| formula | space group | system | functional | WF [eV] |
|---|---|---|---|---|
| ReCoB (100) | Pnma, No. 62 | 11.1 Å film | DFT (PBEsol) | 5.36 |